Calculated properties

formula & symmetry & system & functional & result \\
\hline
ZrSeTe & P3m1 & 2D form, 3 ML & PBE+D3(BJ) & average nearest-neighbor distance 2.747 Å; vertical height h between the lowest and highest atoms 16.12 Å; mean layer spacing 6.348 Å \\
InGa2AlO6 & R3 & - & GGA-PBE & cell parameter a 5.144 Å; unit-cell edge length c 13.65 Å \\